Computed values

r²SCAN+rVV10 gives Cu<sub>3</sub>GeTe<sub>4</sub> (space group I-42m) a density of 6.23 g/cc, an E<sub>coh</sub> of 3.43 eV atom⁻¹ and a N(E<sub>F</sub>) of 0.41 per eV per atom. r²SCAN predicts that monoclinic AlNbO4 (space group C2/m) has a density of 4.31 g/cc, an energy above the convex hull of competing phases of 51 meV per atom and an E<sub>coh</sub> of 6.60 eV atom⁻¹. r²SCAN gives Li<sub>2</sub>BaSe<sub>2</sub> (space group I4/mmm) a density of 4.44 g/cc, an energy above the convex hull of competing phases of 31 meV per atom and an E<sub>coh</sub> of 3.83 eV atom⁻¹. r²SCAN gives Hf<sub>2</sub>MoIn (space group Fm-3m) a density of 11.97 g/cc, an energy above the convex hull of competing phases of 120 meV per atom, an E<sub>coh</sub> of 5.34 eV atom⁻¹ and a N(E<sub>F</sub>) of 0.52 per eV per atom.